First-principles data

Zn₂FeScO₅ in P3m1; r2SCAN+U; volume: 11.6 Å³ per atom
FeNb₆O₄ in P4/mmm; DFT (PBEsol); volume: 12.9 Å³ per atom
Sr₃PtN₂S₂ in P2₁/c; r2SCAN meta-GGA; volume: 23.3 Å³ per atom
Ag(BF4)F in P4/n; r2SCANh; magnetization M: 0.00 μ_B/atom
Ni₂AlZr₂N₅ in I4/mmm; r2SCAN meta-GGA; magnetization M: 0.00 μ_B/atom
In₂N in P3m1; r2SCAN meta-GGA; magnetization M: 0.00 μ_B/atom
FeZrF₇ in P1̄; r2SCAN+U+rVV10; theoretical band gap: 3.97 eV
ZrW₄B₅ in Cmcm; r2SCAN meta-GGA; shear modulus G: 203 GPa; Young's modulus E: 503 GPa
BaGdO in P4/nmm; r2SCAN meta-GGA; magnetization M: 0.00 μ_B/atom
HfGe₂N₄ in R3̄m; r2SCAN meta-GGA; magnetization M: 0.00 μ_B/atom
zirconium oxycarbonate in Pnma; r2SCAN+rVV10; D_calc: 3.53 g/cm^3; energy relative to competing phases: 126 meV per atom; cohesive energy of the solid: 6.65 eV per atom
SrNbO₂ in P4/mmm; r2SCAN meta-GGA; magnetization M: 0.00 μ_B/atom